Calculated properties

crystal	theory	density [g/cm³]	energy above competing phases [meV/atom]	cohesive energy [eV/atom]
hexagonal perovskite Ba5Ta4O15	r²SCAN+rVV10	8.04	-55	7.02